First-principles data

r²SCAN run on NiSn in Pmmn, No. 59 finished: net moment = 0.00 μB/atom
r²SCAN run on InHf6N4 in Cmcm finished: net moment = 0.00 μB/atom
r²SCAN+rVV10 run on AlC₂Th₂ in I4/mmm, No. 139 finished: net moment = 0.00 μB/atom
r²SCAN+rVV10 run on GdI₆Na₃ in C2, No. 5 (remark: the magnetic order is undecided) finished: net moment = 0.70 μB/atom